Computed values

Crystal	System	Theory	Remark	Result
amorphous In-Ga-Zn oxide (In:Ga:Zn = 1:2:1)	O atom (bonded to 2 In and 1 Ga at 1.82 to 2.19 Å), defect-free, quenched sample 8	r²SCAN with semicore states	such values missed their lab check; a learned potential made the glass	C_Q (e²qQ/h) of ¹⁷O 5.28 MHz
amorphous In-Zn-O with In:Zn = 2:1	O atom (bonded to 3 In and 1 Zn; to 2 In and 1 Zn without the defect; 2.60 Å from the defect) at an O vacancy holding one H (charge +1; as H on metal; the missing O was bonded to 3 In and 1 Zn; nearest metals Zn at 2.0 Å, In at 2.1 Å, In at 2.2 Å, In at 2.8 Å and In at 3.5 Å)	HSE06 on r²SCAN geometries	such values missed their lab check; a learned potential made the glass	C_Q (e²qQ/h) of ¹⁷O 3.30 MHz
amorphous Ga-Zn-O with Ga:Zn = 1:2	O atom (bonded to 3 Ga; 3.73 Å from the defect) at interstitial H (charge +1; as a hydroxyl; nearest metals Ga at 2.5 Å, Zn at 2.5 Å, Zn at 2.8 Å, Ga at 3.0 Å and Zn at 3.3 Å)	LAK on r²SCAN geometries	such values missed their lab check; a learned potential made the glass; includes a lasting rearrangement of the glass	C_Q (e²qQ/h) of ¹⁷O 5.68 MHz
In-Ga-Zn oxide (amorphous, 2:3:1 metal atomic ratio)	O atom (bonded to 1 In, 1 Ga and 1 Zn; 3.28 Å from the defect) at an O vacancy with one H 3.9 Å away (charge -1; as H on metal; the missing O was bonded to 1 In, 2 Ga and 1 Zn; the metals nearest to the vacant site are Zn at 1.5 Å, Ga at 1.8 Å, Ga at 2.1 Å, Zn at 2.6 Å and In at 3.6 Å)	HSE06 on r²SCAN geometries	such values missed their lab check; a learned potential made the glass; metals trap two of the electrons, and in HSE06 such forms are almost never as stable as charge +1	C_Q (e²qQ/h) of ¹⁷O 5.71 MHz
In-Ga-Zn oxide (amorphous, 1:1:2 metal atomic ratio)	O atom (neighbours Ga at 1.88 Å (which has 5 O), In at 2.04 Å (5 O), In at 2.18 Å (4 O); 3.87 Å from the defect) at an O vacancy with one H 3.1 Å away (charge -1; as H on metal; the missing O was bonded to 1 In, 1 Ga and 2 Zn; the metals nearest to the vacant site are In at 1.7 Å, In at 2.1 Å, Zn at 2.2 Å, Ga at 2.7 Å and Zn at 3.2 Å)	HSE06 on r²SCAN geometries	such values missed their lab check; a learned potential made the glass; metals trap two of the electrons, and in HSE06 such forms are almost never as stable as charge +1; includes a lasting rearrangement of the glass	C_Q (e²qQ/h) of ¹⁷O 3.69 MHz; asymmetry η<sub>Q</sub> of the quadrupole coupling tensor 0.55
amorphous In-Zn-O with In:Zn = 1:1	O atom (neighbours Zn at 1.90 Å (which has 4 O), Zn at 1.95 Å (4 O), Zn at 1.99 Å (4 O), In at 2.25 Å (5 O); 2.86 Å from the defect) at interstitial H (charge -1; as H on metal; nearest metals In at 1.8 Å, In at 2.7 Å, Zn at 2.9 Å, In at 2.9 Å and Zn at 3.5 Å)	HSE06 on r²SCAN geometries	such values missed their lab check; a learned potential made the glass; the structure isn't a minimum in HSE06; usually not the lowest form at this charge	C_Q (e²qQ/h) of ¹⁷O -2.54 MHz; asymmetry η<sub>Q</sub> of the quadrupole coupling tensor 0.66
amorphous Ga-Zn oxide (Ga:Zn = 5:1)	O atom (bonded to 2 Ga and 1 Zn; to 3 Ga and 1 Zn without the defect; 3.84 Å from the defect) at an O vacancy with one H 2.8 Å away (charge -1; as H on metal; the missing O was bonded to 3 Ga; the metals nearest to the vacant site are Ga at 1.5 Å, Ga at 1.6 Å, Ga at 2.3 Å, Ga at 2.9 Å and Ga at 3.1 Å)	DFT (r2SCAN)	such values missed their lab check; a learned potential made the glass; metals trap two of the electrons	C_Q (e²qQ/h) of ¹⁷O 5.20 MHz; asymmetry η<sub>Q</sub> of the quadrupole coupling tensor 0.37
amorphous In-Zn-O with In:Zn = 1:5	O atom (bonded to 2 In and 2 Zn; 3.71 Å from the defect) at an O vacancy holding one H (charge +1; as H on metal; the missing O was bonded to 2 In and 2 Zn; nearest metals Zn at 2.0 Å, In at 2.2 Å, Zn at 2.3 Å, In at 2.4 Å and In at 2.8 Å)	HSE06 on r²SCAN geometries	such values missed their lab check; a learned potential made the glass	C_Q (e²qQ/h) of ¹⁷O -2.84 MHz
amorphous Ga-Zn-O with Ga:Zn = 1:5	O atom (bonded to 1 Ga and 2 Zn at 1.85 to 1.93 Å), defect-free, quenched sample 6	r²SCAN with semicore states	such values missed their lab check; a learned potential made the glass	C_Q (e²qQ/h) of ¹⁷O 3.39 MHz
In-Ga-Zn oxide (amorphous, 4:1:1 metal atomic ratio)	O atom (bonded to 2 In and 1 Ga; 3.44 Å from the defect) at an O vacancy with one H 4.2 Å away (charge -1; as H on metal; the missing O was bonded to 1 In and 2 Ga; the metals nearest to the vacant site are Zn at 1.7 Å, In at 1.8 Å, In at 2.3 Å, In at 2.4 Å and Ga at 3.5 Å)	DFT (r2SCAN)	such values missed their lab check; a learned potential made the glass; metals trap two of the electrons, and in HSE06 such forms are almost never as stable as charge +1	C_Q (e²qQ/h) of ¹⁷O 5.41 MHz; asymmetry η<sub>Q</sub> of the quadrupole coupling tensor 0.16
amorphous In-Ga-O with In:Ga = 1:5	O atom (bonded to 3 Ga; 2.67 Å from the defect) at an O vacancy (charge +2; the missing O was bonded to 3 Ga; nearest metals Ga at 2.2 Å, Ga at 2.3 Å, Ga at 2.3 Å, Ga at 3.4 Å and In at 3.4 Å)	HSE06 on r²SCAN geometries	such values missed their lab check; a learned potential made the glass	C_Q (e²qQ/h) of ¹⁷O 6.18 MHz
amorphous In-Ga-Zn oxide (In:Ga:Zn = 5:1:6)	O atom (bonded to 2 In and 2 Zn; 3.27 Å from the defect) at an O vacancy holding two H (charge +2; as one H on metal and a hydroxyl; the missing O was bonded to 4 Zn; nearest metals Zn at 1.9 Å, Zn at 1.9 Å, Zn at 2.0 Å, Zn at 2.0 Å and Ga at 3.6 Å)	HSE06 on r²SCAN geometries	such values missed their lab check; a learned potential made the glass	C_Q (e²qQ/h) of ¹⁷O 1.56 MHz
amorphous In-Ga-Zn oxide (In:Ga:Zn = 1:1:4)	O atom (bonded to 1 Ga and 3 Zn; 3.98 Å from the defect) at interstitial H (charge +1; as a hydroxyl; nearest metals Zn at 2.4 Å, Ga at 2.4 Å, Zn at 2.6 Å, In at 2.7 Å and Ga at 3.3 Å)	DFT (r2SCAN)	such values missed their lab check; a learned potential made the glass; includes a lasting rearrangement of the glass; the sign means little, as η is near 1	C_Q (e²qQ/h) of ¹⁷O 1.82 MHz; asymmetry η<sub>Q</sub> of the quadrupole coupling tensor 0.98
In-Ga-Zn oxide (amorphous, 2:1:3 metal atomic ratio)	O atom (bonded to 2 In and 2 Zn; 3.57 Å from the defect) at an O vacancy (charge 0; the missing O was bonded to 3 In; nearest metals In at 1.9 Å, In at 2.0 Å, In at 2.6 Å, Ga at 2.7 Å and Ga at 3.2 Å)	HSE06 on r²SCAN geometries	such values missed their lab check; a learned potential made the glass	C_Q (e²qQ/h) of ¹⁷O -2.02 MHz
In-Ga-Zn oxide (amorphous, 3:1:2 metal atomic ratio)	O atom (bonded to 2 In and 2 Zn; 3.78 Å from the defect) at interstitial H (charge -1; as a hydroxyl; nearest metals Zn at 2.4 Å, Zn at 2.5 Å, Ga at 2.9 Å, Ga at 3.2 Å and In at 3.3 Å)	DFT (r2SCAN)	such values missed their lab check; a learned potential made the glass; it may ionize in a larger cell; metals trap two of the electrons, and in HSE06 such forms are almost never as stable as charge +1; includes a lasting rearrangement of the glass	C_Q (e²qQ/h) of ¹⁷O -1.68 MHz; asymmetry η<sub>Q</sub> of the quadrupole coupling tensor 0.78
amorphous In-Zn-O with In:Zn = 5:1	O atom (bonded to 4 In at 2.10 to 2.33 Å), defect-free, quenched sample 4	r²SCAN with semicore states	such values missed their lab check; a learned potential made the glass	C_Q (e²qQ/h) of ¹⁷O 1.66 MHz
amorphous In-Ga-O with In:Ga = 1:2	O atom (bonded to 1 In and 2 Ga; 3.50 Å from the defect) at an O vacancy (charge +2; the missing O was bonded to 1 In and 2 Ga; nearest metals In at 2.4 Å, Ga at 2.5 Å, Ga at 2.6 Å, Ga at 2.8 Å and Ga at 3.2 Å)	LAK on r²SCAN geometries	such values missed their lab check; a learned potential made the glass; includes a lasting rearrangement of the glass	C_Q (e²qQ/h) of ¹⁷O 4.56 MHz
In-Ga-Zn oxide (amorphous, 1:4:1 metal atomic ratio)	O atom (bonded to 1 In and 2 Ga; 2.96 Å from the defect) (the lower in coupling of 2 such) at an O vacancy (charge +2; the missing O was bonded to 1 In, 2 Ga and 1 Zn; nearest metals In at 2.4 Å, Ga at 2.5 Å, Zn at 2.7 Å, Ga at 2.8 Å and Zn at 3.2 Å)	DFT (r2SCAN)	such values missed their lab check; a learned potential made the glass; includes a lasting rearrangement of the glass; the sign means little, as η is near 1	C_Q (e²qQ/h) of ¹⁷O 5.74 MHz; asymmetry η<sub>Q</sub> of the quadrupole coupling tensor 0.94
In-Ga-Zn oxide (amorphous, 10:1:1 metal atomic ratio)	O atom (bonded to 3 In; 1.71 Å from the defect) at interstitial H (charge -1; as a hydroxyl; nearest metals Ga at 2.5 Å, In at 2.7 Å, In at 2.9 Å, In at 2.9 Å and In at 2.9 Å)	DFT (r2SCAN)	such values missed their lab check; a learned potential made the glass; metals trap two of the electrons, and in HSE06 such forms are almost never as stable as charge +1	C_Q (e²qQ/h) of ¹⁷O -3.95 MHz; asymmetry η<sub>Q</sub> of the quadrupole coupling tensor 0.59
amorphous In-Zn-O with In:Zn = 1:3	O atom (bonded to 1 In and 3 Zn; 3.58 Å from the defect) at interstitial H (charge -1; as a hydroxyl; nearest metals Zn at 2.4 Å, Zn at 2.9 Å, In at 2.9 Å, Zn at 2.9 Å and In at 3.0 Å)	DFT (r2SCAN)	such values missed their lab check; a learned potential made the glass; it may ionize in a larger cell; metals trap two of the electrons, and in HSE06 such forms are almost never as stable as charge +1; includes a lasting rearrangement of the glass	C_Q (e²qQ/h) of ¹⁷O 2.60 MHz; asymmetry η<sub>Q</sub> of the quadrupole coupling tensor 0.25
amorphous In-Ga-Zn oxide (In:Ga:Zn = 3:2:1)	O atom (bonded to 1 Ga and 2 Zn; 3.10 Å from the defect) at an O vacancy (charge +2; the missing O was bonded to 1 Ga and 3 Zn; nearest metals Zn at 2.4 Å, Zn at 2.5 Å, Zn at 2.6 Å, Ga at 2.7 Å and In at 3.1 Å)	DFT (r2SCAN)	such values missed their lab check; a learned potential made the glass	C_Q (e²qQ/h) of ¹⁷O 3.99 MHz; asymmetry η<sub>Q</sub> of the quadrupole coupling tensor 0.40
amorphous In-Ga oxide (In:Ga = 1:1)	O atom (bonded to 2 In and 1 Ga at 1.80 to 2.24 Å), defect-free, quenched sample 7	LAK on r²SCAN geometries	such values missed their lab check; a learned potential made the glass	C_Q (e²qQ/h) of ¹⁷O 4.46 MHz
Ga<sub>2</sub>O<sub>3</sub> (amorphous)	O atom (bonded to 3 Ga; 2.84 Å from the defect) at interstitial H (charge -1; as H on metal; nearest metals Ga at 1.5 Å, Ga at 2.6 Å, Ga at 3.4 Å, Ga at 3.4 Å and Ga at 3.5 Å)	HSE06 on r²SCAN geometries	such values missed their lab check; a learned potential made the glass; usually not the lowest form at this charge	C_Q (e²qQ/h) of ¹⁷O 5.10 MHz
In-Ga-Zn oxide (amorphous, 1:3:2 metal atomic ratio)	O atom (bonded to 2 In and 2 Zn; 2.55 Å from the defect) at interstitial H (charge -1; as a hydroxyl; nearest metals Ga at 2.4 Å, Zn at 2.5 Å, In at 2.6 Å, Zn at 2.8 Å and Zn at 2.8 Å)	LAK on r²SCAN geometries	such values missed their lab check; a learned potential made the glass; metals trap two of the electrons, and in HSE06 such forms are almost never as stable as charge +1	C_Q (e²qQ/h) of ¹⁷O -1.39 MHz